crystal & system & functional & remark & ⁷¹Ga quadrupole coupling constant (C_Q) [MHz] & asymmetry parameter of the nuclear quadrupole interaction \\
\hline
amorphous InGaZnO4 of low density (4.75 g/cm³) & Ga atom (neighbours O at 1.81, 1.84 and 1.92 Å; H at 1.63 Å; nearest metal Zn at 2.95 Å; 1.63 Å from the defect) at an O vacancy holding one H (charge +1; as H on metal; the missing O was bonded to 2 Ga and 1 Zn; nearest metals Zn at 2.0 Å, Ga at 2.5 Å, Ga at 3.3 Å, In at 3.6 Å and In at 3.7 Å) & HSE06 on r2SCAN geometries & such values missed their lab check; a learned potential made the glass; includes a lasting rearrangement of the glass & -20.4 & 0.80 \\